In the lab, undoped YCuO2 (phase not stated) shows an optical gap of 3.5 eV. The point defect Si_Cu in 2H-YCuO2 (with 25% silicon) was studied in r²SCAN+D3(BJ), where its computed largest Eg near the Fermi energy equals 0.440 eV and its computed occupied-unoccupied gap equals 0.000 eV. When Zn2SiO4 (willemite, R-3) is measured, the band gap is 5.4 eV. Zn2SiO4-V (Imma) was studied in DFT-HSE06, where its computed largest Eg near the Fermi energy equals 4.199 eV and its computed occupied-unoccupied gap equals 4.199 eV. Within DFT-PBEsol, the point defect Cd_Tl (3-fold site) in Tl3NbO4 (Imm2) (1 in every 12 substituted) is found to have a computed largest Eg near the Fermi energy of 1.125 eV and a computed occupied-unoccupied gap of 0.494 eV. Within CAM-B3LYP, Br substituting for F (site 2 of 5) in CsBC2F8 (P21/m) (1 in 16) is found to have a computed largest Eg near the Fermi energy of 10.05 eV and a computed occupied-unoccupied gap of 10.05 eV. Within DFT-r2SCAN, Sr substituting for Ca in CaNi2P2O8 (R-3) (1 in 4) is found to have a computed largest Eg near the Fermi energy of 3.178 eV and a computed occupied-unoccupied gap of 3.178 eV. Sr8AuAs5 (I-4) was studied in RS-DDH, where its computed largest Eg near the Fermi energy equals 1.488 eV and its computed occupied-unoccupied gap equals 1.488 eV. Within DD-RSH-CAM, the point defect Cl_F in RbH2OF (Pnma) (1 in every 8 substituted) is found to have a computed largest Eg near the Fermi energy of 10.17 eV and a computed occupied-unoccupied gap of 10.17 eV. The point defect Ga_Ca in CaAl2O4 (P21/m) (1 in every 4 substituted) was studied in DFT-r2SCAN, where its computed largest Eg near the Fermi energy equals 2.322 eV and its computed occupied-unoccupied gap equals 0.890 eV.